Crystal  Symmetry  Method  Transverse wave speed cT in a polycrystalline solid [km s⁻¹]  Debye temperature ΘD from the average sound velocity [K]
Al4GaAsP4  I-4, No. 82  SevenNet-l3i5+D3(BJ) (machine-learned potential)  3.607  437.8
Ga2InScO6  Cm, No. 8  MACE-MPA-0+D3(BJ) (machine-learned potential)  2.091  308.8
Ca6SiGeN2  Fm-3m  PET-OMat-S (machine-learned potential)  3.742  437.5
Ga2AlInO6  Cm, No. 8  MACE-MPA-0 (machine-learned potential)  3.396  501.4
Rb2BiSbAl2O7  P3m1, No. 156  SevenNet-0 (machine-learned potential)  1.909  237.5
Fe2Cu4PtNi  Amm2  EAM (force field)  2.105  310.0
ZrHf2CN2  Pm, No. 6  PET-OMat-S (machine-learned potential)  3.743  537.5
TaMoC2  Imm2  PBEsol  4.099  614.4
Zn3MgSi4N8  P1, No. 1  PET-OMat-S (machine-learned potential)  5.142  771.6
Ca4CTeI2  C2/m  PBE  2.155  228.3
In4AsP2Sb  I-42m, No. 121  MACE-MPA-0 (machine-learned potential)  2.063  222.8
Ga3AsP2O12  C2  PBEsol  2.551  355.2